SiGe3O8 [C2] by DFT-HSE06 (remark: doubtful: it includes the strain energy of another functional's geometry) => mixing enthalpy with respect to P43212 SiO2 and P43212 GeO2 7.658 meV atom⁻¹